Computed values

clean Cu(111), H2O adsorbed on a full inhibitor layer of trichloro(propyl)silane (bound by Si(nPr)Cl3 → SiC3H7Cl2* + Cl*; 2.0 per nm²), cell footprint 1.48 nm² by transition-state theory on r²SCAN+rVV10 (remark: this method missed its lab check on layers' densities and losses; includes a rearrangement of the surface) → log10 of the rate constant of molecular desorption in s⁻¹ (150 °C) 12.6
clean TiN (100) facet, tetrakis(dimethylamido)molybdenum adsorbed on a full inhibitor layer of acetylacetone (enol) (bound by Hacac → C5H7O2* + ½ H2; 3.4 per nm²), less one molecule per cell,, cell footprint 1.78 nm² by transition-state theory on r²SCAN+rVV10 (remark: not checked against measurements; with estimated vibrations) → log10 of the rate constant of molecular desorption in s⁻¹ (150 °C) 11.7
β-Si3N4(0001) slab carrying 6.0 OH and 6.0 NH surface groups per nm², tris(acetylacetonato)ruthenium adsorbed, cell footprint 1.50 nm² by transition-state theory on rev-vdW-DF2//r²SCAN+rVV10 (remark: not checked against measurements; a lower, reacted state exists; the slab has a lower form) → log10 of the rate constant of molecular desorption in s⁻¹ (150 °C) 11.6
amorphous Al2O3 with 7.2 OH per 100 Å² of surface, bis(tert-butylimido)bis(dimethylamido)molybdenum adsorbed on a full inhibitor layer of butylphosphonic acid (bound by BuPO3H2 + OH* → PC4H10O3* + H2O; 5.4 per nm²), less one molecule per cell,, cell footprint 1.11 nm² by transition-state theory on rev-vdW-DF2//r²SCAN+rVV10 (remark: not checked against measurements; crowded by its periodic images; one patch of a glass that a learned potential made; the reference layer relaxed to a lower form; the slab has a lower form; with estimated vibrations) → log10 of the rate constant of molecular desorption in s⁻¹ (150 °C) 11.8
amorphous HfO2 with 6.7 OH per 100 Å² of surface, inhibitor layer of trimethylamine (bound by NMe3 → NMe3*), lateral cell area 1.19 nm², 0.8 molecules per square nanometre by transition-state theory on rev-vdW-DF2//r²SCAN+rVV10 (remark: r2SCAN+rVV10 missed its lab check on layers' densities and losses; one patch of a glass that a learned potential made; this layer may not form) → log10 of the rate constant of molecular desorption in s⁻¹ (150 °C) 7.0, log10 of the rate constant of molecular desorption in s⁻¹ (250 °C) 9.0, log10 of the rate constant of molecular desorption in s⁻¹ (350 °C) 10.3, log10 of the rate constant of molecular desorption in s⁻¹ (450 °C) 11.2
methylated amorphous SiO2 (a model of SiOCH), with 2.8 Si-CH3 and 1.4 OH per nm², carrying the product of O-H* + Ru(PhEt)(Et-chd) → O-Ru(PhEt)(Et-chd·H)*, H2 adsorbed, cell footprint 1.45 nm² by transition-state theory on optB88-vdW//r²SCAN+rVV10 (remark: not checked against measurements; one patch of a glass that a learned potential made; the slab may have a lower form) → log10 of the rate constant of molecular desorption in s⁻¹ (150 °C) 11.7, log10 of the rate constant of molecular desorption in s⁻¹ (250 °C) 11.7, log10 of the rate constant of molecular desorption in s⁻¹ (350 °C) 11.7, log10 of the rate constant of molecular desorption in s⁻¹ (450 °C) 11.7
clean Mo(110), HfCl4 adsorbed on a full inhibitor layer of ethanol (bound by EtOH → C2H5O* + ½ H2; 5.9 per nm²), cell footprint 1.54 nm² by transition-state theory on optB88-vdW//r²SCAN+rVV10 (remark: not checked against measurements; with estimated vibrations) → log10 of the rate constant of molecular desorption in s⁻¹ (150 °C) 10.8, log10 of the rate constant of molecular desorption in s⁻¹ (250 °C) 11.9, log10 of the rate constant of molecular desorption in s⁻¹ (350 °C) 12.6
bare Ru(0001), tetrakis(ethylmethylamido)hafnium adsorbed on a full inhibitor layer of 3-hexyne (bound by hexyne → C6H9* + ½ H2; 3.2 per nm²), less one molecule per cell,, 1.57 nm² cell by transition-state theory on optB88-vdW//r²SCAN+rVV10 (remark: not checked against measurements; with estimated vibrations) → log10 of the rate constant of molecular desorption in s⁻¹ (150 °C) 10.7, log10 of the rate constant of molecular desorption in s⁻¹ (250 °C) 12.6
clean W(110), tetrakis(tert-butoxo)hafnium adsorbed on a full inhibitor layer of ethanol (bound by EtOH → C2H5O* + ½ H2; 6.7 per nm²), less one molecule per cell,, cell footprint 1.48 nm² by transition-state theory on rev-vdW-DF2//r²SCAN+rVV10 (remark: not checked against measurements; the reference layer relaxed to a lower form; with estimated vibrations) → log10 of the rate constant of molecular desorption in s⁻¹ (150 °C) 12.7
amorphous TiO2 with 4.1 OH per 100 Å² of surface, tetrakis(dimethylamido)hafnium adsorbed on a full inhibitor layer of (dimethylamino)trimethylsilane (bound by SiMe3(NMe2) + H* → SiC3H9* + C2H7N; 3.4 per nm²), cell footprint 1.46 nm² by transition-state theory on HSE06-D3(BJ)//r²SCAN+rVV10 (remark: not checked against measurements; one patch of a glass that a learned potential made; with estimated vibrations) → log10 of the rate constant of molecular desorption in s⁻¹ (150 °C) 11.9
clean Pt(111), full inhibitor layer of aniline (bound by aniline → aniline*), lateral cell area 1.67 nm², 1.8 molecules per square nanometre by transition-state theory on optB88-vdW//r²SCAN+rVV10 (remark: r2SCAN+rVV10 missed its lab check on layers' densities and losses) → log10 of the rate constant of molecular desorption in s⁻¹ (150 °C) 5.4, log10 of the rate constant of molecular desorption in s⁻¹ (250 °C) 8.2, log10 of the rate constant of molecular desorption in s⁻¹ (350 °C) 10.0, log10 of the rate constant of molecular desorption in s⁻¹ (450 °C) 11.3